Computed values

Calculations on a Ga atom (bonded to 4 O; 3.41 Å from the defect) at an O vacancy holding one H (charge -1; as H on metal; the missing O was bonded to 2 In and 1 Ga; nearest metals Ga at 1.5 Å, In at 1.8 Å, In at 2.3 Å, Zn at 3.1 Å and Zn at 3.2 Å) in InGaZnO4 (amorphous, quench rate = 3 K/ps) with r2SCAN (remark: not checked against measurements; a learned potential made the glass; it may ionize in a larger cell; metals trap two of the electrons, and in HSE06 such forms are almost never as stable as charge +1; without the cell's charged background, about 0.2 eV higher per unit of positive charge; with the core hole its sign may differ) yield an initial-state Ga 1s binding-energy shift (relative to its element's mean in the defect-free film) of 0.28 eV and an initial-state Ga 1s binding-energy shift (relative to the same atom without the defect) of 0.03 eV.

Calculations on the reaction OH* + iPrOH → OiPr* + H2O (iPrOH = isopropanol) on amorphous SiO2 surface bearing 4.1 OH groups per nm² (surface cell area 1.45 nm²) with ωB97M-V//r2SCAN+rVV10 with a CCSD(T) cluster correction (remark: not checked against measurements; one patch of a glass that a learned potential made; the gaseous product is hardly bound there; the slab has a lower form) yield a reaction energy (from the separated reactants to the adsorbed products) of -0.19 eV.